Computed values

Crystal  Symmetry  Case  Method  Result
monoclinic Sr(HS2)(SH)  P21  -  r²SCAN+rVV10  ΔE_f -0.84 eV atom⁻¹
rhombohedral NaNbO3(02-21) slab  R3c  -  DFT-PBEsol  surface energy γ 0.97 J/m^2
orthorhombic Sr2LaAlO5  Ima2  -  DFT-HSE06  total magnetic moment per atom 0.00 Bohr magnetons per atom
Li3BiMg2O6  C2/m  neutral O vacancy  r²SCAN+rVV10 with the RPA's correction  V_O formation energy (RPA-corrected) 2.80 eV
Mn2Os3Si  Cmcm  (132) surface  DFT-r2SCAN  surface energy γ 2.70 J/m^2
TaOI3  C2/m  (20-3) surface  r²SCAN+rVV10  surface energy γ 0.16 J/m^2
Hf13C8N3S3  P3m1  (0001) surface  DFT-r2SCAN  surface energy γ 0.04 J/m^2
HfZrO4  P21/c  -  DFT-HSE06  theoretical E_g^dir 5.35 eV